compound	space group	method	remark	enthalpy of formation [eV per atom]
Au3AsSe3	R3c	optB88-vdW	doubtful: it includes the strain energy of another functional's geometry	0.00
AuSnBi	P$\bar{4}$3m	PET-OMat-S (machine-learned potential)	-	-0.09
LaOsAl4	Pmma	DFT-HSE06	doubtful: it includes the strain energy of another functional's geometry	-0.64
LaCu$_6$As$_2$	P4/mmm	DFT-PBEsol	-	-0.35
SrRu$_2$O$_6$	P6$_3$/mcm	SCAN	-	-1.64
ordered Ba$_{0.5}$Sr$_{0.5}$TiO$_3$	R3m	BEEF-vdW	-	-3.21
ScAgLiAl	F$\bar{4}$3m	BLYP	-	-0.38
ZnPd$_2$In	P4/mmm	DFT (LDA)	-	-0.54
Mn$_2$FeGa	P4/mmm	rMS-RPBEl	doubtful	-0.12
ordered Mg$_{0.5}$Hg$_{0.5}$SnP$_2$	I$\bar{4}$	PET-OMAD-S (machine-learned potential)	-	-0.14
KSbF$_6$	Fm$\bar{3}$m	SevenNet-0 (machine-learned potential)	-	-2.54
NbMo3Se6Te2	Cm	PET-MAD-S 1.6 (machine-learned potential)	doubtful: it includes the strain energy of another functional's geometry	-0.68